First-principles data

Calculations on RbBeInF₄ [P2₁/m] with DFT (r2SCAN) yield an energy separation between the two highest valence bands of 1.89 eV. Calculations on Mg4As2O [I4/mmm] with DFT (r2SCAN) yield an energy separation between the two highest valence bands of 0.06 eV. Calculations on KTlCu₂Br₄ [I222] with r2SCAN+rVV10 yield an energy separation between the two highest valence bands of 0.38 eV. Calculations on CdInAsS [R3m] with r2SCAN+rVV10 yield an energy separation between the two highest valence bands of 0.00 eV. With r2SCAN+rVV10, we obtain for C10H12N2O4Zn [P2/c] an energy separation between the two highest valence bands of 0.00 eV. Calculations on Sr₂PbUS₆ [R3] with r2SCAN+rVV10 yield an energy separation between the two highest valence bands of 0.82 eV. Calculations on C7H5NO5Pb [P21/c] with r2SCAN+rVV10 yield an energy separation between the two highest valence bands of 0.09 eV. Calculations on Hf₂FePtBi₂ [I-42d] with DFT (r2SCAN) yield an energy separation between the two highest valence bands of 0.00 eV. With DFT (r2SCAN), we obtain for Pr2Sn2O7 [Fd-3m] an energy separation between the two highest valence bands of 0.00 eV. Calculations on ordered PbSe₀.₂₅S₀.₇₅ [R-3m] with r2SCAN+rVV10 yield an energy separation between the two highest valence bands of 0.84 eV. Calculations on TlH₂F₃ [C2/c] with DFT (r2SCAN) yield an energy separation between the two highest valence bands of 0.00 eV. With DFT (r2SCAN), we obtain for Ca2TmTaO6 [P21/c] an energy separation between the two highest valence bands of 0.00 eV.